Within LDA on r2SCAN geometries, the I3 (T2) stacking fault on (0001) in InAs (P63mc) (remark: not checked against measurements) is found to have a fault energy of -36.3 mJ/m².
Within HSE06 on r2SCAN geometries, the (0001) I1 intrinsic stacking fault in ZnO (P63mc) (in-plane biaxial strain of −2% (negative = compressive)) (remark: not checked against measurements) is found to have a fault energy of 28.9 mJ/m².